Simulation summary

r²SCAN predicts that LaRhSi2 (R-3m) has a ρ(300 K) of 38.5 μΩ·cm. GGA-PBEsol predicts that Al$_{2}$Cu$_{2}$Ru (Cm) has a ρ(300 K) of 32.2 μΩ·cm. GGA-PBEsol predicts that Zn$_{2}$AuLaSi (Imm2) (using the LaAuZn$_{2}$Ge cell parameters) has a ρ(300 K) of 21.2 μΩ·cm. r²SCAN predicts that AlLi$_{2}$BaS$_{4}$ (I222) (remark: doubtful) has a ρ(300 K) of 414.9 μΩ·cm. GGA-PBEsol predicts that WTa (Cmme) has a ρ(300 K) of 7.7 μΩ·cm. GGA-PBEsol gives Sc$_{2}$N (P6$_{3}$mc) a ρ(300 K) of 35.1 μΩ·cm. GGA-PBEsol predicts that Ru$_{7}$Nb (P$\bar{6}$m2) has a ρ(300 K) of 13.9 μΩ·cm. r²SCAN gives Cu$_{2}$HfMg (P4/mmm) a ρ(300 K) of 20.6 μΩ·cm. r²SCAN predicts that AlMo$_{3}$Zr$_{2}$ (R$\bar{3}$m) (using the Zr$_{2}$V$_{3}$Al cell parameters) has a ρ(300 K) of 18.2 μΩ·cm. GGA-PBEsol gives Sn$_{2}$Al$_{3}$ZnCa$_{3}$ (P$\bar{6}$2m) a ρ(300 K) of 40.1 μΩ·cm. r²SCAN gives Ni$_{2}$TaSi$_{2}$ (I4/mmm) (using the HfNi$_{2}$Si$_{2}$ cell parameters) a ρ(300 K) of 28.7 μΩ·cm. r²SCAN predicts that PdRu (P$\bar{3}$m1) has a ρ(300 K) of 11.7 μΩ·cm.